Simulation summary

The reaction Ru(EtCp)2 → C14H17Ru* + H* (by C-H scission; Ru(EtCp)2 = bis(ethylcyclopentadienyl)ruthenium) at a full inhibitor layer of butanal (bound by butanal → C4H7O* + ½ H2; 6.1 per nm²), less one molecule per cell, on bare Co(0001) (1.47 nm² cell) was studied in r²SCAN+rVV10 (remark: not checked against measurements; the reference layer relaxed to a lower form), where its transition-state level, with the zero of energy at the separated reactants equals 0.93 eV, its E_TS − E_IS, with the adsorbed state as initial state (IS) equals 1.37 eV, its change in transition-state energy due to the inhibitor (inhibited − uninhibited, most favorable site on each) equals 1.54 eV and its adsorbed-product state energy with respect to the isolated reactants equals 0.64 eV.
Within rev-vdW-DF2 on r²SCAN+rVV10 geometries, the reaction Si-C + H2 → Si-H + H-C of one molecule with one Si-C bond in hydrogenated amorphous silicon carbonitride (SiCN:H) with 39% H (modelled as Si36N22C28H54) (at one 1.89 Å bond picked as typical, with the attacked Si bonded to 1 N and 3 C, and the leaving C to 4 Si at angles of 89°, 104° and 132° to the bond) (remark: barely checked against measurements; the glass is a bond-switching model; probably about 0.2 eV too low, to judge by coupled cluster on molecules) is found to have a barrier height ΔE‡ relative to the infinitely separated molecule and glass of 3.16 eV and an activation barrier ΔE‡ referenced to the molecule's most stable precursor state at the bond of 3.05 eV.
The reaction MoCl5 → MoCl4* + Cl* at a full inhibitor layer of bis(dimethylamino)dimethylsilane (bound by SiMe2(NMe2)2 → SiC6H17N2* + ½ H2; 1.9 per nm²), less one molecule per cell, on Ru (0001), bare (1.57 nm² supercell) was studied in r²SCAN+rVV10 (remark: not checked against measurements), where its transition-state level, with the zero of energy at the separated reactants equals -6.08 eV, its E_TS − E_IS, with the adsorbed state as initial state (IS) equals 0.11 eV, its change in transition-state energy due to the inhibitor (inhibited − uninhibited, most favorable site on each) equals -0.26 eV and its adsorbed-product state energy with respect to the isolated reactants equals -6.44 eV.
The reaction O-H* + Si2Cl6 → O-Si(SiCl3)Cl2* + HCl (first ligand exchange; SiCl3 = trichlorosilyl) on non-crystalline InGaZnO4 with 6.9 surface OH per nm² (1.16 nm² surface cell) was studied in HSE06-D3(BJ)//r²SCAN+rVV10 (remark: r2SCAN+rVV10 missed its lab check on barriers; a barrierless path may exist; one patch of a glass that a learned potential made), where its ΔE‡ measured from the infinitely separated reactants equals -1.11 eV and its E_b,rev referenced to the adsorbed products equals 0.35 eV.
The reaction WF6 → WF5* + F* on Mo (110), bare (1.12 nm² supercell) was studied in rev-vdW-DF2//r²SCAN+rVV10 (remark: r2SCAN+rVV10 missed its lab check on barriers; a higher saddle may lie on the way; a lower path may exist), where its transition-state level, with the zero of energy at the separated reactants equals -1.64 eV.
The reaction O-[C4H12NSi]* + Zr(NMe2)4 → O-Zr(NMe2)3* + [C4H12NSi]NMe2 (Zr(NMe2)4 = tetrakis(dimethylamido)zirconium) at a full inhibitor layer of bis(dimethylamino)dimethylsilane (bound by SiMe2(NMe2)2 + H* → SiC4H12N* + C2H7N; 2.1 per nm²), less one molecule per cell, on non-crystalline SiO2 with 4.1 surface OH groups per square nanometer (1.45 nm² supercell) was studied in rev-vdW-DF2//r²SCAN+rVV10 (remark: not checked against measurements; one patch of a glass that a learned potential made; the reference layer relaxed to a lower form; the slab has a lower form), where its transition-state level, with the zero of energy at the separated reactants equals 0.75 eV, its E_TS − E_IS, with the adsorbed state as initial state (IS) equals 1.44 eV, its adsorbed-product state energy with respect to the isolated reactants equals -0.71 eV and its net reaction energy with reactants and products at infinite separation equals -0.31 eV.
The reaction Hf(NMe2)4 → C8H23HfN4* + H* (by C-H scission; Hf(NMe2)4 = tetrakis(dimethylamido)hafnium) at a full inhibitor layer of diethyl sulfide (bound by Et2S → C4H9S* + ½ H2; 2.7 per nm²) on bare Cu(111) (1.48 nm² cell) was studied in optB88-vdW//r²SCAN+rVV10 (remark: not checked against measurements; the inhibitors move aside, over an unknown barrier), where its transition-state level, with the zero of energy at the separated reactants equals 0.81 eV and its E_TS − E_IS, with the adsorbed state as initial state (IS) equals 1.74 eV.
Within r²SCAN+rVV10, the reaction Ta(NMe2)5 → Ta(NMe2)4* + NMe2* (Ta(NMe2)5 = pentakis(dimethylamido)tantalum) at a full inhibitor layer of acetic acid (bound by AcOH → C2H3O2* + ½ H2; 7.4 per nm²), less one molecule per cell, on bare W(110) (1.48 nm² cell) (remark: not checked against measurements; from a constrained structure, not a true saddle; the inhibitors move aside, over an unknown barrier) is found to have a transition-state level, with the zero of energy at the separated reactants of 6.23 eV, an E_TS − E_IS, with the adsorbed state as initial state (IS) of 6.83 eV and a change in transition-state energy due to the inhibitor (inhibited − uninhibited, most favorable site on each) of 8.77 eV.
The reaction [C2H5O]* + HfCl4 → Cl* + [C2H5O]HfCl3 at a full inhibitor layer of ethanol (bound by EtOH + OH* → C2H5O* + H2O; 5.9 per nm²), less one molecule per cell, on non-crystalline HfO2 with 6.7 surface OH groups per square nanometer (1.19 nm² supercell) was studied in HSE06-D3(BJ)//r²SCAN+rVV10 (remark: not checked against measurements; from a constrained structure, not a true saddle; one patch of a glass that a learned potential made; the top may be a constrained point on the way into the layer), where its transition-state level, with the zero of energy at the separated reactants equals -0.73 eV.
The reaction PH3(g) → PH2* + H* (dissociative adsorption; PH2 goes to the Si atom and H to the As atom) at the two atoms of one dimer (bare Si and bare As) on clean (001) surface of silicon with 2×1 periodicity (2.36 nm² surface cell) was studied in rev-vdW-DF2//r²SCAN+rVV10 (remark: r2SCAN+rVV10 missed its lab check on barriers; a higher saddle may lie on the way), where its ΔE‡ measured from the infinitely separated reactants equals 0.05 eV and its backward reaction barrier equals 1.05 eV.
Within r²SCAN+rVV10, the reaction O-H* + Ru(tmm)(CO)3 → O-Ru(CO)3(tmm·H)* (Ru(tmm)(CO)3 = tricarbonyl(trimethylenemethane)ruthenium) at a full inhibitor layer of acetylacetone (enol) (bound by Hacac + OH* → C5H7O2* + H2O; 3.1 per nm²), less one molecule per cell, on amorphous Ta2O5 with 4.7 OH per nm² (1.27 nm² cell) (remark: not checked against measurements; one patch of a glass that a learned potential made; the slab has a lower form) is found to have a transition-state level, with the zero of energy at the separated reactants of 0.33 eV, an E_TS − E_IS, with the adsorbed state as initial state (IS) of 1.20 eV, a change in transition-state energy due to the inhibitor (inhibited − uninhibited, most favorable site on each) of 0.08 eV and an adsorbed-product state energy with respect to the isolated reactants of -0.62 eV.
Within HSE06-D3(BJ)//r²SCAN+rVV10, the etch step (*Si)SiCl3 + Cl(g) → *Si• + SiCl4(g) (Cl• breaking the last Si-Si back bond; once the site has reacted with 2 Cl2) on Si(100)-(2×1) slab fully Cl-capped at the dimers, one Cl per dimer atom (1.18 nm² surface cell) (remark: this method missed its lab check on barriers; includes the strain of a crowded layer; semilocal DFT tends to lower or remove radicals' barriers; without the halogen atom's spin-orbit coupling) is found to have a relative energy of the transition state, with the separated reactants as zero of 0.32 eV.
Within rev-vdW-DF2//r²SCAN+rVV10, the reaction N-H* + Ru(C6H6)(chd) → N-Ru(C6H6)(chd·H)* (Ru(C6H6)(chd) = (benzene)(1,3-cyclohexadiene)ruthenium) at a full inhibitor layer of acetic acid (bound by AcOH + NH2* → C2H3O2* + NH3; 4.3 per nm²) on a-Si3N4 with 4.3 NH2/nm² and 4.3 NH/nm² (1.16 nm² supercell) (remark: not checked against measurements; a spectator ligand has slipped on or left its metal; its edge-sharing tetrahedra may be unusually reactive; one patch of a glass that a learned potential made; the slab has a lower form) is found to have a transition-state level, with the zero of energy at the separated reactants of 1.44 eV, an E_TS − E_IS, with the adsorbed state as initial state (IS) of 2.16 eV, a change in transition-state energy due to the inhibitor (inhibited − uninhibited, most favorable site on each) of 0.50 eV and an adsorbed-product state energy with respect to the isolated reactants of 1.11 eV.
The reaction [C6H5N]H* + MoF6 → [C6H5N]MoF5* + HF at a full inhibitor layer of aniline (bound by aniline → C6H6N* + ½ H2; 4.5 per nm²), less one molecule per cell, on clean TiN(100) (1.78 nm² supercell) was studied in r²SCAN+rVV10 (remark: not checked against measurements; the top may be a constrained point on the way into the layer), where its transition-state level, with the zero of energy at the separated reactants equals -1.19 eV.
The reaction HfCl4 → HfCl3* + Cl* at a full inhibitor layer of (dimethylamino)trimethylsilane (bound by SiMe3(NMe2) + H* → SiC3H9* + C2H7N; 2.5 per nm²), less one molecule per cell, on amorphous-like RuO2 layer on Ru(0001) with 3.8 surface OH per nm² (modelling Ru's native oxide) (1.57 nm² supercell) was studied in optB88-vdW//r²SCAN+rVV10 (remark: not checked against measurements; its electronic state is in doubt; one patch of a glass that a learned potential made), where its transition-state level, with the zero of energy at the separated reactants equals -0.89 eV, its E_TS − E_IS, with the adsorbed state as initial state (IS) equals 1.49 eV, its change in transition-state energy due to the inhibitor (inhibited − uninhibited, most favorable site on each) equals 0.97 eV and its adsorbed-product state energy with respect to the isolated reactants equals -1.89 eV.
Within rev-vdW-DF2//r²SCAN+rVV10, the reaction Hf(NEtMe)4 → Hf(NEtMe)3* + NEtMe* (with further changes of bonds; Hf(NEtMe)4 = tetrakis(ethylmethylamido)hafnium) on wurtzite CoO(0001) with 5.7 bridging OH per nm² (a model of cobalt's native oxide) (1.40 nm² cell) (remark: r2SCAN+rVV10 missed its lab check on barriers; a higher saddle may lie on the way; this method nearly closes the oxide's gap) is found to have a transition-state level, with the zero of energy at the separated reactants of -1.30 eV.
Within r²SCAN+rVV10, the reaction C3H8(g) → CH(CH3)2* + H* (dissociative adsorption) at two neighbouring atoms of a step's edge (bare Si and bare Si) on otherwise H-covered 4H-SiC(000-1) with bilayer steps (2.62 nm² cell) (remark: this method missed its lab check on barriers; a spin crossing wasn't calculated; a structure isn't fully relaxed; its electronic state is in doubt) is found to have a ΔE‡ measured from the infinitely separated reactants of 0.70 eV.
The reaction Mo(CO)6 → Mo(CO)5* + CO at a full inhibitor layer of pyridine (bound by pyridine → pyridine*; 0.9 per nm²) on non-crystalline Al2O3 with 7.2 surface OH groups per square nanometer (1.11 nm² supercell) was studied in ωB97M-V//r²SCAN+rVV10 (remark: not checked against measurements; one patch of a glass that a learned potential made; the slab has a lower form), where its transition-state level, with the zero of energy at the separated reactants equals 0.19 eV, its E_TS − E_IS, with the adsorbed state as initial state (IS) equals 1.14 eV, its adsorbed-product state energy with respect to the isolated reactants equals -0.47 eV and its net reaction energy with reactants and products at infinite separation equals -0.15 eV.
The reaction O-H* + Ru(EtCp)2 → O-Ru(EtCp)* + EtCpH (Ru(EtCp)2 = bis(ethylcyclopentadienyl)ruthenium) at a full inhibitor layer of acetylacetone (enol) (bound by Hacac + OH* → C5H7O2* + H2O; 2.0 per nm²), less one molecule per cell, on non-crystalline TiO2 with 4.1 surface OH groups per square nanometer (1.46 nm² supercell) was studied in optB88-vdW//r²SCAN+rVV10 (remark: not checked against measurements; one patch of a glass that a learned potential made), where its transition-state level, with the zero of energy at the separated reactants equals 1.05 eV, its E_TS − E_IS, with the adsorbed state as initial state (IS) equals 2.26 eV, its change in transition-state energy due to the inhibitor (inhibited − uninhibited, most favorable site on each) equals 1.02 eV, its adsorbed-product state energy with respect to the isolated reactants equals -0.22 eV and its net reaction energy with reactants and products at infinite separation equals 1.01 eV.
Within r²SCAN on r²SCAN+rVV10 geometries, the reaction Si-H + H2O → Si-OH + H2 of one molecule with one Si-H bond in hydrogenated a-SiC containing 42 atom % H (Si40C44H60 supercell) (attack at a single representative 1.48 Å bond, on a four-coordinate Si with H at 1.48 Å and C at 1.87, 1.89 and 1.90 Å, departing H bound to 1 Si) (remark: barely checked against measurements; the glass is a bond-switching model; other bonds change too; probably about 0.2 eV too low, to judge by coupled cluster on molecules) is found to have a barrier height ΔE‡ relative to the infinitely separated molecule and glass of 2.53 eV and an activation barrier ΔE‡ referenced to the molecule's most stable precursor state at the bond of 2.68 eV.
The reaction Si(nPr)(OMe)3 → Si(nPr)(OMe)2* + OMe* (Si(nPr)(OMe)3 = trimethoxy(propyl)silane) on hydroxylated monoclinic ZrO2(-111), with 4.5 bridging OH per nm² (1.33 nm² cell) was studied in optB88-vdW//r²SCAN+rVV10 (remark: r2SCAN+rVV10 missed its lab check on barriers), where its transition-state level, with the zero of energy at the separated reactants equals -1.43 eV.
Within rev-vdW-DF2 on r²SCAN+rVV10 geometries, the reaction Si-O + HF → Si-F + H-O of one molecule with one Si-O bond in MgSiO3 with an amorphous structure (at one typical 1.61 Å bond of the attacked SiO4 unit, leaving O shared by 2 Si and 1 Mg, its other bonds at 126° and 130° to this one) (remark: barely checked against measurements; a learned potential made the glass; other bonds change too; probably about 0.2 eV too low, to judge by coupled cluster on molecules; the search is unsure in glasses with a metal; the attacked bond doesn't fully break; a higher saddle may lie on the way) is found to have a barrier height ΔE‡ relative to the infinitely separated molecule and glass of 1.34 eV.
The reaction Si-O + HCl → Si-Cl + H-O of one molecule with one Si-O bond in Si36O75H6 model of amorphous SiO2 with a 1:6 OH-to-Si ratio (single 1.61 Å bond picked for low TS energy, attacked Si 4-fold coordinated by O, leaving O 2-fold coordinated by Si, bond angle at that O 140°) was studied in r²SCAN+rVV10 (remark: barely checked against measurements; the glass is a bond-switching model; probably about 0.2 eV too low, to judge by coupled cluster on molecules; the highest of 2 saddles; a higher saddle may lie on the way), where its barrier height ΔE‡ relative to the infinitely separated molecule and glass equals 0.68 eV and its activation barrier ΔE‡ referenced to the molecule's most stable precursor state at the bond equals 1.16 eV.
The reaction Si-O + HF → Si-F + H-O of one molecule with one Si-O bond in fluorinated silicate glass (SiOF) containing 7 at.% F (Si36F8O68 cell) (one bond chosen as representative, 1.62 Å long, coordination 4 O at the attacked Si and 2 Si at the leaving O, angle at that O 142°) was studied in r²SCAN+rVV10 (remark: barely checked against measurements; the glass is a bond-switching model; probably about 0.2 eV too low, to judge by coupled cluster on molecules), where its barrier height ΔE‡ relative to the infinitely separated molecule and glass equals 0.92 eV and its activation barrier ΔE‡ referenced to the molecule's most stable precursor state at the bond equals 1.42 eV.